First-principles data

## (110) ordered CoGa0.2Al0.8 surface (space group #123), 6.0 Å film
HSE results
remark: doubtful: it includes the strain energy of another functional's geometry
surface energy: 2.40 J/m²

## CoC4N2H4Cl2 (space group #65)
r²SCAN results
magnetic moment: 0.23 μB per atom

## ScTe2 (space group C2/m), W substituting for Sc, 1 in 10
HSE results
substitution energy: 4.57 eV

## TaLaNaKO5 (space group #129)
HSE results
lattice constant a: 5.800 Å
lattice constant c: 8.322 Å

## wolframite-type TaScO4 (space group #13)
GGA-PBEsol results
volume: 11.6 Å³ per atom

## Li3In2 (space group R-3m), (10-11) surface, 7.8 Å film
AM05 results
surface energy: 0.78 J/m²

## Y6PtZn5 (space group Cmmm), (010) surface, 14.9 Å film
HSE results
remark: doubtful: it includes the strain energy of another functional's geometry
surface energy: 1.15 J/m²

## Ta2NbHfC4 (space group #2)
r2SCAN+SOC results
density of states within about 0.4 eV of the Fermi level: 0.295 states/eV per atom

## ordered Hf0.25Zr0.75Se0.25Te1.75 (space group #6), bismuth substitutional on tellurium (site 5 of 7), 1 in 14
N12 results
density of states within about 0.4 eV of the Fermi level: 0.364 states/eV per atom

## VCrCsCl6 (space group #149)
HSE results
largest spin moment on one atom: 2.921 μB

## Hf2Se3 (space group P-31c)
HSEsol results
density of states within about 0.4 eV of the Fermi level: 0.309 states/eV per atom

## Mo2WSSe5 (space group #8), two-dimensional crystal, 2 layers
LDA results
remark: doubtful
ionization energy: 5.66 eV

## (10-10) MgCN2 surface (space group #166), 4.7 Å film
LDA results
electron affinity: 4.02 eV

## SnPt4Sc5 (space group #123)
GGA-PBEsol results
formation energy: -1.09 eV per atom

## AgPdY2 (space group #123)
PET-MAD-S 1.6 (machine-learned potential) results
shear modulus (Hill average): 27.84 GPa
Young's modulus (Hill average): 73.86 GPa
elastic constant C11: 108.3 GPa
elastic constant C12: 53.84 GPa
elastic constant C13: 52.50 GPa
elastic constant C33: 104.8 GPa

## Al5Cu (space group #164), silver substitutional on copper, 1 in 4
MACE-MPA-0 (machine-learned potential) results
substitution energy: 0.23 eV

## SnCoFe2 (space group #216), indium substitutional on tin, 1 in 8
MACE-MPA-0 (machine-learned potential) results
substitution energy: 0.30 eV

## SnLa8Sb3Te4 (space group #166), neutral lanthanum vacancy (next to 3 Sb and 3 Te), 32-atom cell, from the pure elements
MACE-MPA-0 (machine-learned potential) results
formation energy: 2.83 eV

## (010) AlLiSe2 surface (space group #33), 8.3 Å film
revTPSS results
ionization energy: 6.30 eV

## NiTa2O6 (space group P42/mnm), Sn substituting for Ta, 1 in 8
r²SCAN results
net spin moment of the cell: 7 μB
largest spin moment on one atom: 1.685 μB

## PtSc, (110) surface slab, about 14 Å thick, with Pd for the outermost Pt
GGA-PBEsol results
density of states within about 0.2 eV of the Fermi level: 0.619 states/eV per atom

## Mo6NbTaTi (space group #42)
GGA-PBEsol results
remark: without LO-TO splitting
highest zone-center phonon: 283 cm⁻¹

## (0001) Pt3Ca4 surface (space group #166), 7.9 Å film
r²SCAN results
surface energy: 0.57 J/m²

## VWTa2S8 (space group #44)
rVV10 results
density of states within about 0.4 eV of the Fermi level: 0.571 states/eV per atom

## Ag3Ba5 (space group #69)
GGA-PBEsol results
density of states within about 0.4 eV of the Fermi level: 0.992 states/eV per atom

## Pd5Pt3 (space group #166), nickel substitutional on palladium (site 3 of 3), 1 in 20
GGA-PBEsol results
density of states within about 0.4 eV of the Fermi level: 1.606 states/eV per atom
spin polarisation near the Fermi level: -7.56 %
net spin moment of the cell: 4.305 μB
largest spin moment on one atom: 0.933 μB

## (100) α-VSr2O4 surface (space group #139), 5.7 Å film
HSE results
density of states within about 0.2 eV of the Fermi level: 0.056 states/eV per atom
spin polarisation near the Fermi level: 100 %
largest spin moment on one atom: 1.261 μB

## Sn2Cd2MgSe5 (space group #8), neutral selenium vacancy (next to 3 Cd and 3 Mg), 30-atom cell
vdW-DF results
density of states within about 0.4 eV of the Fermi level: 0.040 states/eV per atom

## Cu3Au (space group #47), neutral copper vacancy (next to 2 Au and 10 Cu), 32-atom cell, Au-rich
r²SCAN results
formation energy: 1.03 eV

## Ta3B2As (space group #194), neutral antisite boron on the arsenic sublattice, 36-atom cell
N12 results
density of states within about 0.4 eV of the Fermi level: 0.301 states/eV per atom

## Co6IrTa (space group #123), nickel substitutional on iridium, 1 in 4
GGA-PBEsol results
density of states within about 0.4 eV of the Fermi level: 1.335 states/eV per atom
spin polarisation near the Fermi level: -12.88 %
net spin moment of the cell: 21.89 μB
largest spin moment on one atom: 1.144 μB

## D022 Al3Ti (space group #139)
HSE results
density of states within about 0.4 eV of the Fermi level: 0.350 states/eV per atom